First-principles data

r²SCAN predicts that Na2MgSi [P4/nmm] has a ρ of 1.97 g cm⁻³ and a cohesive energy per atom of 2.19 eV atom⁻¹.